Simulation summary

| formula | case | method | remark | result |
|---|---|---|---|---|
| InGaZnO4 in the amorphous phase | O atom (bonded to 2 In and 1 Ga; 2.10 Å from the defect) at interstitial H (charge -1; as a hydroxyl; nearest metals Ga at 2.7 Å, In at 2.8 Å, In at 2.8 Å, Zn at 2.9 Å and In at 2.9 Å) | r²SCAN | such values missed their lab check; a learned potential made the glass; it may ionize in a larger cell; metals trap two of the electrons, and in HSE06 such forms are almost never as stable as charge +1 | ¹⁷O NMR quadrupolar coupling parameter C_Q 4.94 MHz; EFG tensor asymmetry 0.88 |
| Ga2O3 in the amorphous phase | O atom (bonded to 3 Ga at 1.81 to 1.90 Å) (the higher in coupling of 2 such), defect-free, melt-quenched sample 1 | LAK on r²SCAN geometries | such values missed their lab check; a learned potential made the glass | ¹⁷O NMR quadrupolar coupling parameter C_Q 5.70 MHz |